## InGaZnO4 quenched into the amorphous state at 270 K ps⁻¹, O atom (bonded to 2 In and 2 Zn; 3.94 Å from the defect) at interstitial H (charge +1; as a hydroxyl; nearest metals Ga at 2.4 Å, Zn at 2.4 Å, Zn at 2.6 Å, Zn at 2.9 Å and Zn at 3.2 Å)
HSE06 on r2SCAN geometries results
remark: such values missed their lab check; a learned potential made the glass
quadrupole coupling C_Q of ¹⁷O: 3.33 MHz